Simulation summary

Calculations on a Co substitutional (Co_Si) in Si (charge -1, spin 1, about Cs symmetry, nucleus: Si with 4 Si at 2.35 to 2.36 Å, 5.93 Å from the atom with the most spin, mean of 4 alike) with HSE06 (remark: the isotropic part lacks core polarization) yield an isotropic ²⁹Si hyperfine coupling a of -6.32 MHz and an axial ²⁹Si hyperfine coupling b (A∥ = a + 2b) of -0.70 MHz.